DFT results

We ran LAK on r²SCAN geometries on an O atom (neighbours Ga at 1.79 Å (which has 3 O), In at 2.08 Å (5 O), In at 2.13 Å (6 O); 3.31 Å from the defect) at an O vacancy holding one H (charge 0; as H on metal; the missing O was bonded to 1 In, 1 Ga and 2 Zn; nearest metals Ga at 2.0 Å, In at 2.1 Å, Zn at 2.1 Å, Ga at 2.9 Å and Zn at 3.3 Å) in non-crystalline InGaZnO4 formed by cooling at 3 kelvin per picosecond (remark: not checked against measurements; a learned potential made the glass; this form is never the stable one in HSE06) and found that its isotropic ¹⁷O hyperfine coupling is -33.5 MHz, its principal ¹⁷O hyperfine value (smallest in size) is -23.2 MHz, its principal ¹⁷O hyperfine value (middle in size) is -23.6 MHz and its principal ¹⁷O hyperfine value (largest in size) is -53.8 MHz.